Computed values

Within HSE06 (partly with r2SCAN force constants) + T-matrix and Boltzmann transport, an I-for-C substitution (IC) in 3C-carborundum in F-43m (q = +3, defect density 1×10²⁰ cm⁻³, without phonon-carrier scattering) (remark: the same calculation in r2SCAN missed its lab check on dopants that give free carriers; the defect's scattering is probably a little low; from a small supercell, whose images affect the defect strongly) is found to have a mean defect scattering rate of 2 THz phonons of 2.0 ns⁻¹, a mean defect scattering rate of 3 THz phonons of 30 ns⁻¹, a mean defect scattering rate of 4 THz phonons of 770 ns⁻¹, a mean defect scattering rate of 6 THz phonons of 81 ns⁻¹, a mean defect scattering rate of 8 THz phonons of 130 ns⁻¹ and a mean defect scattering rate of 12 THz phonons of 150 ns⁻¹.